According to HSE06-D3(BJ)//r²SCAN+rVV10, the reaction O-H* + SiI4 → O-SiI3* + HI (first ligand exchange) on α-cristobalite SiO2(101) with 4.9 single silanols per nm² (1.63 nm² cell) has a slab LUMO energy relative to vacuum after the reaction step (any gaseous product removed) of -2.63 eV.